Relaxed structures from a DFT study of an N dangling bond (backed by two Si) near the interface of Si3N4 on Si(001)

They can include metastable forms and reference structures, such as a clean host or a free molecule. Learned potentials proposed many of the starting structures, and made any amorphous part.

A reaction's end (H18N72Si163), relaxed in r2SCAN:
253
Lattice="11.5491 0 0 0 11.5491 0 0.5542 0.4135 28.1478" pbc="T T T"
N 6.864 3.525 0.038
Si 6.565 8.945 0.043
N 11.405 5.024 0.095
N 6.564 10.634 0.13
H 0.107 5.99 0.27
N 4.04 3.933 0.471
N 4.163 0.223 0.579
Si 9.718 0.457 0.8
Si 9.926 4.555 0.981
Si 9.722 8.466 0.978
Si 2.482 3.457 1.147
Si 5.642 3.796 1.218
Si 2.554 11.517 1.241
Si 2.817 7.724 1.327
Si 5.651 11.411 1.415
Si 5.212 7.832 1.546
Si 9.971 2.367 2.218
Si 2.127 5.663 2.343
Si 9.772 6.389 2.377
Si 5.886 5.808 2.51
Si 9.634 10.206 2.487
Si 5.995 1.914 2.579
Si 2.167 9.635 2.578
Si 2.269 1.803 2.707
Si 5.718 9.675 2.932
Si 8.039 2.162 3.723
Si 0.187 6.056 3.7
Si 0.202 2.147 3.787
Si 7.875 6.051 3.771
Si 0.102 9.883 3.768
Si 3.967 5.771 3.888
Si 7.826 9.848 3.954
Si 4.148 1.929 4.055
Si 3.842 9.734 4.222
Si 0.182 4.108 5.106
Si 7.931 4.078 5.112
Si 0.169 7.926 5.142
Si 0.166 0.224 5.193
Si 7.895 0.272 5.224
Si 7.854 7.886 5.242
Si 4.047 3.926 5.299
Si 3.95 7.699 5.319
Si 4.005 0.123 5.493
Si 9.829 4.059 6.512
Si 9.81 0.182 6.598
Si 2.06 4.03 6.556
Si 6.022 4.03 6.554
Si 2.022 7.848 6.614
Si 5.931 7.839 6.599
Si 9.811 7.86 6.552
Si 2.012 0.205 6.686
Si 6.014 0.19 6.681
Si 9.812 2.154 7.914
Si 9.814 5.948 7.931
Si 9.807 9.772 7.947
Si 2.037 2.156 7.983
Si 5.977 2.15 7.977
Si 2.052 5.928 7.952
Si 5.969 5.928 7.952
Si 2.067 9.772 7.97
Si 5.973 9.761 7.969
Si 4.007 2.159 9.289
Si 7.91 2.155 9.313
Si 11.686 2.155 9.347
Si 4.007 5.944 9.272
Si 7.888 5.948 9.304
Si 11.711 5.932 9.332
Si 7.885 9.745 9.333
Si 4.019 9.784 9.298
Si 11.717 9.751 9.347
Si 4.015 0.196 10.592
Si 7.891 0.189 10.599
Si 11.717 0.181 10.624
Si 3.997 4.067 10.683
Si 7.879 4.071 10.712
Si 11.717 4.065 10.741
Si 4.013 7.841 10.662
Si 7.873 7.822 10.724
Si 11.729 7.82 10.734
Si 5.95 0.233 11.918
Si 2.103 0.212 11.958
Si 5.916 4.086 12.045
Si 9.798 11.679 11.962
Si 2.109 4.078 12.102
Si 9.797 4.082 12.087
Si 2.132 7.828 12.091
Si 5.907 7.822 12.061
Si 9.797 7.793 12.091
Si 5.952 9.855 13.232
Si 5.89 2.13 13.325
Si 9.809 2.068 13.261
Si 2.094 9.843 13.301
Si 9.799 9.764 13.345
Si 2.138 2.103 13.37
Si 5.871 5.932 13.542
Si 2.157 5.947 13.585
Si 9.806 5.935 13.582
Si 7.874 2.042 14.54
Si 11.707 2.035 14.611
Si 7.83 9.725 14.618
Si 4.05 10.021 14.564
Si 11.735 9.762 14.676
Si 4.029 2.202 14.799
Si 7.804 5.886 14.892
Si 11.778 5.96 14.959
Si 4.032 5.945 15.114
Si 7.777 11.692 15.866
Si 4.117 8.238 15.985
Si 11.694 11.693 15.989
Si 4.013 0.278 16.12
Si 7.83 3.796 16.06
Si 11.79 3.843 16.078
Si 7.765 7.897 16.141
Si 11.854 7.994 16.25
Si 4.011 3.832 16.569
H 9.639 9.804 17.04
Si 9.814 3.467 17.236
Si 9.67 11.609 17.199
Si 9.745 8.275 17.325
Si 2.012 0.261 17.414
H 9.746 1.901 17.39
Si 2.363 8.707 17.422
Si 6.016 11.705 17.398
Si 5.904 8.539 17.479
Si 6.174 3.235 17.657
Si 1.857 3.342 17.738
N 6.077 10.141 18.194
N 2.089 10.271 18.278
N 6.297 1.559 18.446
N 1.717 1.69 18.45
N 2.777 7.444 18.553
N 5.655 7.373 18.739
H 6.387 6.672 18.815
N 9.807 4.114 18.864
N 1.345 4.556 18.928
H 11.602 7.181 18.908
H 6.788 10.108 18.936
N 6.654 4.351 18.951
N 4.019 5.098 19.446
Si 4.181 6.83 19.417
N 11.132 9.805 19.504
Si 9.983 11.144 19.469
Si 1.365 7.349 19.56
Si 8.228 4.079 19.692
Si 9.805 8.707 19.665
N 10.702 0.991 19.833
Si 11.353 4.255 19.776
Si 1.23 10.168 19.829
Si 0.742 1.389 19.975
Si 6.433 1.685 20.22
Si 5.371 4.296 20.2
N 8.768 10.09 20.196
Si 2.466 4.89 20.281
N 7.818 2.635 20.613
N 1.679 8.749 20.559
N 5.106 2.693 20.689
N 0.575 2.949 20.659
N 1.756 6.341 20.832
N 1.563 11.562 20.824
H 3.999 10.241 20.88
N 9.269 7.734 21.007
N 8.401 5.035 21.117
H 6.103 8.61 21.115
N 4.175 7.173 21.193
N 10.961 5.05 21.29
N 6.005 0.558 21.506
Si 2.601 7.733 21.544
H 6.549 5.755 21.629
Si 8.339 9.2 21.639
N 5.786 5.09 21.677
Si 9.606 6.13 21.706
N 3.104 4.379 21.824
N 6.613 9.207 21.763
N 3.987 10.401 21.889
Si 11.259 3.44 22.033
Si 8.328 3.555 21.998
Si 4.894 1.793 22.155
Si 4.297 5.702 22.223
Si 2.646 11.485 22.225
Si 5.698 10.572 22.298
N 3.185 1.576 22.372
N 9.8 2.733 22.387
H 11.595 8.778 22.516
Si 2.51 3.103 22.836
H 11.031 11.567 22.813
N 11.313 7.968 23.057
N 2.424 8.077 23.129
N 0.829 3.024 23.223
N 8.963 9.516 23.265
N 9.309 6.399 23.441
N 8.013 3.787 23.713
N 5.453 2.033 23.816
N 2.103 10.838 23.811
N 10.897 11.507 23.822
N 8.231 0.927 23.871
Si 9.124 2.393 23.911
N 4.228 5.946 23.927
Si 1.114 7.427 23.94
Si 9.828 8.066 23.852
N 6.051 10.824 24.009
N 1.366 5.784 24.091
Si 9.234 11.066 24.192
H 4.44 7.916 24.26
Si 2.677 9.251 24.325
Si 6.595 0.879 24.448
N 3.087 3.524 24.379
H 0.597 5.262 24.498
Si 8.402 5.303 24.487
Si 2.831 5.197 24.749
N 4.308 8.82 24.705
Si 11.994 2.735 24.845
Si 0.807 11.532 24.781
N 7.054 6.284 24.893
Si 5.503 5.631 25.025
N 10.289 2.492 25.087
Si 4.472 2.79 25.068
N 1.415 8.429 25.336
Si 5.565 9.768 25.292
N 1.301 1.477 25.542
N 10.11 8.383 25.575
N 5.244 4.13 25.798
N 11.954 4.078 25.904
N 8.822 10.828 25.871
N 9.12 4.866 26.024
N 6.585 1.003 26.195
N 11.897 10.707 26.156
N 3.933 1.725 26.317
Si 10.317 3.708 26.259
N 6.994 8.831 26.29
Si 11.675 9.028 26.274
Si 6.779 7.066 26.448
Si 8.831 9.215 26.366
N 2.819 5.335 26.492
N 4.762 10.572 26.535
N 5.202 6.512 26.577
Si 2.314 1.711 26.943
Si 5.045 0.63 27.004
H 4.042 10.034 26.998
Si 8.009 11.933 27.036
Si 4.447 5.057 27.075
Si 1.421 4.571 27.16
H 10.284 3.253 27.647
Si 8.589 5.075 27.687
N 7.799 6.576 27.697
Si 12.006 11.072 27.831
N 9.037 1.329 27.907
N 2.062 3.178 27.942
H 2.991 8.324 28.045
N 11.613 9.243 28.042
N 2.045 11.879 28.002
H 7.757 2.971 28.13
H 8.395 7.305 28.078
N 8.848 8.993 28.076

A reaction's end (H18N72Si163), relaxed in r2SCAN:
253
Lattice="11.5491 0 0 0 11.5491 0 0.5542 0.4135 28.1478" pbc="T T T"
N 6.826 3.489 0.043
N 11.38 4.99 0.066
Si 6.537 8.915 0.057
N 6.539 10.605 0.136
H 0.083 5.957 0.235
N 4.011 3.912 0.459
N 4.142 0.207 0.575
Si 9.695 0.438 0.794
Si 9.916 4.519 0.977
Si 9.705 8.436 0.993
Si 2.451 3.439 1.134
Si 5.608 3.776 1.222
Si 2.534 11.505 1.242
Si 2.8 7.715 1.337
Si 5.63 11.396 1.417
Si 5.191 7.815 1.562
Si 9.963 2.348 2.221
Si 2.114 5.653 2.345
Si 9.769 6.36 2.374
Si 5.875 5.791 2.511
Si 9.625 10.193 2.485
Si 5.978 1.903 2.584
Si 2.158 9.631 2.587
Si 2.257 1.796 2.706
Si 5.71 9.667 2.938
Si 8.03 2.164 3.723
Si 0.183 6.056 3.706
Si 0.199 2.15 3.794
Si 7.87 6.047 3.769
Si 0.096 9.89 3.773
Si 3.959 5.772 3.891
Si 7.822 9.855 3.956
Si 4.137 1.933 4.059
Si 3.837 9.74 4.228
Si 0.194 4.115 5.116
Si 7.937 4.083 5.117
Si 0.175 7.933 5.144
Si 0.172 0.232 5.2
Si 7.901 0.28 5.225
Si 7.864 7.892 5.236
Si 4.054 3.933 5.306
Si 3.957 7.706 5.321
Si 4.01 0.13 5.499
Si 9.839 4.076 6.517
Si 9.818 0.2 6.602
Si 6.032 4.049 6.56
Si 2.077 4.05 6.573
Si 2.034 7.865 6.618
Si 5.946 7.861 6.594
Si 9.82 7.877 6.553
Si 2.022 0.222 6.694
Si 6.024 0.21 6.682
Si 9.832 2.173 7.919
Si 9.837 5.97 7.935
Si 9.827 9.792 7.949
Si 2.062 2.175 7.993
Si 5.999 2.17 7.982
Si 2.086 5.956 7.969
Si 5.997 5.959 7.95
Si 2.089 9.791 7.978
Si 5.998 9.784 7.968
Si 4.036 2.188 9.3
Si 7.933 2.183 9.318
Si 0.189 5.966 9.335
Si 4.055 6.001 9.288
Si 7.914 5.983 9.308
Si 4.051 9.819 9.299
Si 7.911 9.778 9.338
Si 11.709 2.185 9.351
Si 0.189 9.781 9.351
Si 4.056 0.222 10.605
Si 7.927 0.222 10.608
Si 11.747 0.213 10.627
Si 4.057 4.113 10.675
Si 7.915 4.105 10.71
Si 11.753 4.1 10.74
Si 0.212 7.857 10.741
Si 4.072 7.904 10.693
Si 7.913 7.859 10.731
Si 5.993 0.262 11.936
Si 9.837 0.176 11.974
Si 2.137 0.254 11.959
Si 2.168 4.149 12.071
Si 5.967 4.116 12.059
Si 9.832 4.128 12.082
Si 9.833 7.838 12.104
Si 2.169 7.892 12.093
Si 5.977 7.895 12.104
Si 9.856 2.126 13.262
Si 2.223 2.18 13.319
Si 5.96 2.153 13.343
Si 2.118 9.898 13.325
Si 6.07 9.928 13.314
Si 9.839 9.811 13.358
Si 5.918 5.973 13.54
Si 2.195 6.008 13.568
Si 9.837 5.976 13.583
Si 11.809 2.172 14.541
Si 4.106 10.043 14.549
Si 7.941 2.052 14.577
Si 11.749 9.841 14.713
Si 4.082 2.226 14.792
Si 7.962 9.852 14.752
Si 7.835 5.928 14.899
Si 11.821 6.038 14.941
Si 4.068 5.982 15.095
Si 11.845 0.302 15.906
Si 4.133 8.264 15.977
Si 4.162 0.282 16.093
Si 8.138 0.274 16.081
Si 7.871 3.836 16.052
Si 11.81 3.949 16.062
Si 7.8 7.928 16.153
Si 11.825 8.04 16.262
Si 4.047 3.871 16.547
Si 9.852 3.429 17.197
H 9.667 9.788 17.18
Si 2.142 0.265 17.341
Si 10.14 1.07 17.32
Si 9.728 8.309 17.398
Si 2.343 8.697 17.385
Si 6.175 11.723 17.371
Si 5.922 8.557 17.466
Si 6.195 3.256 17.645
Si 1.89 3.38 17.705
N 6.105 10.16 18.184
N 2.029 10.277 18.228
N 6.281 1.581 18.437
N 1.805 1.702 18.374
H 8.785 11.178 18.409
N 2.773 7.434 18.526
N 5.655 7.396 18.734
N 9.777 4.119 18.843
H 6.409 6.726 18.857
H 11.595 7.151 18.875
N 10.74 0.785 19.025
N 6.652 4.348 18.97
N 1.333 4.475 19
H 6.754 10.094 18.974
N 4.016 5.105 19.443
Si 4.183 6.839 19.395
Si 1.355 7.339 19.522
Si 9.792 10.987 19.479
N 11.028 9.756 19.563
Si 0.721 1.327 19.728
Si 8.223 4.044 19.69
Si 11.292 4.2 19.759
Si 9.741 8.599 19.784
Si 1.146 10.14 19.757
Si 6.402 1.659 20.197
Si 5.364 4.29 20.197
Si 2.466 4.916 20.269
N 8.757 9.999 20.446
N 11.827 2.731 20.526
N 1.651 8.754 20.51
N 7.82 2.559 20.581
N 5.102 2.686 20.695
N 1.398 11.564 20.744
N 1.73 6.352 20.815
H 3.954 10.255 20.808
N 9.197 7.614 21.104
N 8.394 4.937 21.159
N 4.149 7.174 21.179
N 10.955 4.939 21.312
H 5.988 8.473 21.253
N 5.958 0.511 21.478
Si 2.571 7.748 21.511
N 5.756 5.083 21.681
H 6.537 5.726 21.658
N 3.063 4.362 21.803
Si 9.597 6.019 21.765
N 6.518 9.12 21.836
Si 8.252 9.062 21.779
N 3.902 10.392 21.82
Si 11.189 3.293 21.985
Si 8.301 3.445 22.001
Si 4.861 1.753 22.132
Si 4.265 5.698 22.21
Si 2.557 11.475 22.159
N 3.14 1.549 22.306
Si 5.623 10.532 22.285
N 9.749 2.576 22.39
H 11.516 8.759 22.564
Si 2.483 3.074 22.802
H 10.979 11.428 22.825
N 11.265 7.917 23.073
N 2.38 8.067 23.099
N 0.799 2.94 23.156
N 8.881 9.391 23.381
N 9.327 6.287 23.502
N 7.995 3.696 23.719
N 5.407 1.987 23.799
N 2.039 10.817 23.755
N 10.839 11.413 23.832
N 8.188 0.842 23.892
Si 9.092 2.3 23.931
N 4.196 5.921 23.915
Si 1.091 7.394 23.924
Si 9.804 7.966 23.919
N 5.979 10.793 24
N 1.347 5.751 24.06
Si 9.182 10.98 24.232
H 4.38 7.879 24.267
Si 2.633 9.235 24.297
Si 6.546 0.832 24.447
N 3.047 3.485 24.352
H 0.566 5.226 24.44
Si 8.376 5.206 24.513
Si 2.803 5.163 24.73
N 4.261 8.797 24.687
Si 11.982 2.696 24.803
Si 0.765 11.491 24.772
N 7.04 6.217 24.89
Si 5.476 5.594 25.011
N 10.282 2.428 25.078
Si 4.433 2.75 25.051
N 1.391 8.401 25.319
Si 5.523 9.729 25.29
N 1.277 1.438 25.519
N 10.102 8.317 25.626
N 5.204 4.092 25.776
N 11.936 4.041 25.86
N 8.805 10.777 25.912
N 9.087 4.766 26.044
N 6.554 0.961 26.191
N 11.891 10.666 26.158
N 3.901 1.685 26.302
Si 10.313 3.635 26.262
N 6.969 8.785 26.293
Si 11.663 8.988 26.288
Si 6.761 7.019 26.442
Si 8.81 9.16 26.395
N 2.792 5.303 26.469
N 4.732 10.533 26.542
N 5.178 6.476 26.559
Si 2.283 1.677 26.93
Si 5.014 0.596 27.003
H 4.017 9.994 27.011
Si 7.982 11.899 27.047
Si 1.393 4.535 27.13
Si 4.417 5.024 27.059
H 10.351 3.205 27.657
Si 8.566 5.02 27.697
N 7.79 6.528 27.681
Si 11.984 11.046 27.833
N 9.007 1.312 27.904
N 2.036 3.149 27.922
N 2.021 11.856 28.001
H 7.713 2.932 28.139
H 8.358 7.26 28.097
H 2.978 8.319 28.054
N 8.817 8.951 28.104
N 11.594 9.22 28.052

A reaction's end (H18N72Si163), relaxed in HSE06:
253
Lattice="11.5491 0 0 0 11.5491 0 0.5542 0.4135 28.1478" pbc="T T T"
N 6.871 3.525 0.045
Si 6.557 8.938 0.032
N 11.417 5.003 0.117
N 6.552 10.625 0.128
H 0.092 5.98 0.256
N 4.046 3.939 0.473
N 4.157 0.221 0.579
Si 9.71 0.45 0.803
Si 9.929 4.545 0.984
Si 9.717 8.469 0.969
Si 2.491 3.457 1.146
Si 5.645 3.796 1.219
Si 2.551 11.517 1.24
Si 2.822 7.72 1.349
Si 5.643 11.404 1.413
Si 5.215 7.828 1.557
Si 9.966 2.361 2.219
Si 2.13 5.655 2.348
Si 9.776 6.386 2.373
Si 5.89 5.804 2.513
Si 9.634 10.202 2.487
Si 5.991 1.909 2.577
Si 2.172 9.638 2.586
Si 2.271 1.803 2.707
Si 5.718 9.673 2.936
Si 8.037 2.156 3.723
Si 0.189 6.052 3.701
Si 0.201 2.144 3.786
Si 7.88 6.049 3.772
Si 0.103 9.881 3.769
Si 3.97 5.77 3.889
Si 7.828 9.847 3.956
Si 4.149 1.928 4.057
Si 3.844 9.736 4.228
Si 0.181 4.105 5.106
Si 7.932 4.075 5.112
Si 0.172 7.923 5.141
Si 0.166 0.223 5.193
Si 7.896 0.27 5.225
Si 7.856 7.884 5.242
Si 4.049 3.925 5.301
Si 3.952 7.697 5.318
Si 4.007 0.124 5.499
Si 9.829 4.056 6.513
Si 9.811 0.18 6.6
Si 2.061 4.028 6.556
Si 6.024 4.029 6.555
Si 2.024 7.847 6.613
Si 5.932 7.838 6.599
Si 9.813 7.858 6.552
Si 2.011 0.206 6.687
Si 6.017 0.189 6.684
Si 9.813 2.152 7.915
Si 9.815 5.946 7.931
Si 9.808 9.77 7.948
Si 5.98 2.15 7.979
Si 2.037 2.156 7.984
Si 2.052 5.927 7.951
Si 5.971 5.927 7.952
Si 2.068 9.771 7.97
Si 5.974 9.759 7.969
Si 4.008 2.158 9.289
Si 7.911 2.154 9.315
Si 11.686 2.155 9.348
Si 4.008 5.943 9.271
Si 7.889 5.947 9.305
Si 11.712 5.931 9.332
Si 7.886 9.743 9.334
Si 11.718 9.75 9.348
Si 4.021 9.783 9.297
Si 4.016 0.195 10.592
Si 7.892 0.188 10.599
Si 11.717 0.18 10.624
Si 3.999 4.066 10.682
Si 7.88 4.071 10.713
Si 11.718 4.065 10.742
Si 4.014 7.839 10.661
Si 7.874 7.82 10.725
Si 11.729 7.819 10.735
Si 5.951 0.232 11.918
Si 2.104 0.211 11.957
Si 5.917 4.084 12.046
Si 9.799 11.678 11.963
Si 2.111 4.077 12.1
Si 9.798 4.084 12.088
Si 2.134 7.826 12.09
Si 5.907 7.82 12.062
Si 9.797 7.793 12.094
Si 5.953 9.853 13.232
Si 5.891 2.128 13.325
Si 9.81 2.07 13.26
Si 2.094 9.842 13.299
Si 9.798 9.764 13.347
Si 2.139 2.103 13.369
Si 5.872 5.93 13.542
Si 2.158 5.945 13.583
Si 9.806 5.934 13.584
Si 7.877 2.044 14.541
Si 11.707 2.039 14.61
Si 7.829 9.725 14.622
Si 4.051 10.02 14.561
Si 11.736 9.763 14.674
Si 4.029 2.201 14.798
Si 7.803 5.883 14.895
Si 11.78 5.959 14.959
Si 4.032 5.94 15.113
Si 7.779 11.695 15.867
Si 4.114 8.235 15.981
Si 11.699 11.696 15.984
Si 4.014 0.277 16.118
Si 7.827 3.794 16.065
Si 11.789 3.844 16.081
Si 7.765 7.896 16.142
Si 11.857 7.996 16.247
Si 4.01 3.829 16.567
H 9.646 9.798 16.994
Si 9.813 3.462 17.241
Si 9.677 11.597 17.191
Si 9.75 8.283 17.321
Si 2.014 0.264 17.413
H 9.751 1.905 17.39
Si 2.36 8.71 17.42
Si 6.016 11.709 17.398
Si 5.899 8.54 17.475
Si 6.171 3.23 17.663
Si 1.858 3.341 17.74
N 6.082 10.142 18.182
N 2.09 10.273 18.272
N 6.291 1.561 18.45
N 1.727 1.692 18.446
N 2.773 7.446 18.547
N 5.643 7.377 18.732
H 6.375 6.679 18.813
N 9.804 4.111 18.865
N 1.343 4.551 18.932
H 11.601 7.193 18.892
H 6.792 10.107 18.921
N 6.65 4.347 18.952
N 4.016 5.098 19.442
Si 4.173 6.831 19.416
N 11.142 9.793 19.491
Si 10 11.132 19.457
Si 1.365 7.354 19.552
Si 8.225 4.08 19.693
Si 9.813 8.705 19.665
N 10.722 0.978 19.801
Si 11.349 4.25 19.776
Si 1.235 10.17 19.822
Si 0.753 1.387 19.965
Si 6.429 1.697 20.223
Si 5.367 4.298 20.201
N 8.788 10.086 20.193
Si 2.464 4.894 20.277
N 7.815 2.643 20.616
N 1.682 8.749 20.552
N 5.103 2.697 20.696
N 0.57 2.944 20.657
N 1.75 6.344 20.824
N 1.572 11.563 20.817
H 3.998 10.238 20.894
N 9.276 7.737 21.009
N 8.4 5.038 21.117
H 6.112 8.619 21.123
N 4.167 7.17 21.189
N 10.956 5.044 21.289
N 6.005 0.569 21.51
Si 2.595 7.729 21.539
H 6.551 5.747 21.626
Si 8.351 9.207 21.637
N 5.781 5.094 21.672
Si 9.606 6.132 21.709
N 3.101 4.382 21.819
N 6.625 9.228 21.756
N 3.993 10.413 21.898
Si 11.257 3.437 22.031
Si 8.332 3.56 21.999
Si 4.893 1.795 22.16
Si 4.291 5.7 22.216
Si 2.647 11.491 22.223
Si 5.704 10.584 22.3
N 3.185 1.581 22.371
N 9.799 2.73 22.386
H 11.597 8.753 22.505
Si 2.508 3.108 22.832
H 11.023 11.578 22.822
N 11.313 7.954 23.057
N 2.42 8.079 23.125
N 0.829 3.033 23.221
N 8.971 9.522 23.262
N 9.299 6.406 23.441
N 8.022 3.79 23.711
N 5.45 2.03 23.821
Si 9.827 8.07 23.846
N 2.093 10.846 23.803
N 10.89 11.52 23.828
N 8.232 0.933 23.883
Si 9.129 2.396 23.912
N 4.228 5.943 23.922
Si 1.115 7.426 23.943
N 6.057 10.824 24.012
N 1.374 5.787 24.107
Si 9.232 11.069 24.198
H 4.423 7.923 24.269
Si 2.667 9.261 24.314
N 3.084 3.521 24.377
Si 6.595 0.879 24.454
H 0.611 5.266 24.524
Si 8.403 5.305 24.488
N 4.298 8.832 24.702
Si 12.001 2.744 24.844
Si 2.839 5.193 24.753
Si 0.803 11.541 24.779
N 7.052 6.274 24.9
Si 5.498 5.629 25.024
N 10.297 2.508 25.083
Si 4.468 2.784 25.07
N 1.407 8.443 25.326
Si 5.563 9.769 25.292
N 1.302 1.482 25.543
N 10.107 8.392 25.567
N 5.233 4.13 25.795
N 11.958 4.082 25.91
N 8.812 10.826 25.873
N 9.124 4.873 26.025
N 6.581 1 26.198
N 11.895 10.717 26.153
N 3.932 1.717 26.317
Si 10.32 3.715 26.261
N 6.989 8.826 26.29
Si 11.666 9.041 26.263
Si 6.777 7.059 26.449
Si 8.825 9.215 26.363
N 2.821 5.331 26.496
N 4.767 10.566 26.541
N 5.2 6.507 26.572
Si 2.316 1.709 26.945
Si 5.045 0.624 27.006
H 4.038 10.031 26.99
Si 8.002 11.927 27.042
Si 4.446 5.053 27.074
Si 1.428 4.563 27.167
H 10.274 3.243 27.647
Si 8.589 5.075 27.687
N 7.793 6.574 27.702
Si 11.998 11.075 27.829
N 9.028 1.318 27.916
N 2.075 3.174 27.945
N 11.602 9.254 28.03
N 2.037 11.881 28.006
H 7.763 2.971 28.137
H 8.387 7.306 28.077
H 2.995 8.319 28.069
N 8.841 8.989 28.071
